Computed values

crystal, symmetry, case, method, nearest-neighbor distance averaged over all atoms [Å], minimum first-shell coordination distance d_min of Se [Å], longest Se bond length in the first coordination shell [Å]
RhAsSe, P2_13, "+1.5% biaxial strain in the (111) plane, other dimensions held", r2SCAN, 2.460, 2.441, 2.557